First-principles data

Compound	Space group	Theory	Directionally averaged hole effective mass (harmonic mean) [mₑ]	Enthalpy of mixing ΔH_mix from the Cm end members W3S5Te and W3Se5Te [meV/atom]
W3SeS4Te	Cm	rev-vdW-DF2	0.861	-2.286